Simulation summary

am-InGaZnO4, O atom (bonded to 3 In and 1 Zn; 3.64 Å from the defect) at interstitial H (charge -1; as a hydroxyl; nearest metals Ga at 2.3 Å, Ga at 2.4 Å, Zn at 2.4 Å, In at 2.6 Å and Zn at 2.7 Å) by DFT (r2SCAN) (remark: not checked against measurements; a learned potential made the glass; it may ionize in a larger cell; metals trap two of the electrons, and in HSE06 such forms are almost never as stable as charge +1; includes a lasting rearrangement of the glass; without the cell's charged background, about 0.2 eV higher per unit of positive charge; with the core hole its sign may differ) => initial-state contribution to the O 1s binding energy shift from the average over O atoms in the defect-free film -0.01 eV, initial-state O 1s core-level binding energy shift relative to the same atom in the defect-free structure 0.02 eV